DFT results

ordered Ta₀.₅Nb₀.₅C (R3̄m), -0.75% uniaxial deformation along [11̄00]; PET-OMAD-S (machine-learned potential); atomic volume 11 A^3/atom
Ni₃PdRu₄Si₄ (Pm), +0.5% uniaxial deformation along [010]; r²SCAN; atomic volume 12 A^3/atom